DFT results

Task: estimate the r2SCAN+rVV10 result for a surface Ni atom (bonded to 4 Si, and to C and Ga of the adsorbate; 0.4 Å above the adsorbate-free surface's top heavy atom) beside intact adsorbed GaEt3 on bare NiSi(010), in the setting Pnma, whose b is the shortest axis (coverage 0.89 per nm²) (remark: the thin slab distorts; the surface is metastable, as it has a lower form; partly dissociated, with a bond stretched by over 18%; at best metastable, as a reacted form is lower).
Answer: shortest bond length Ni-Si 2.25 Å, longest bond length Ni-Si 2.40 Å, bond length Ni-C (to the adsorbate) 2.09 Å and bond length Ni-Ga (to the adsorbate) 2.45 Å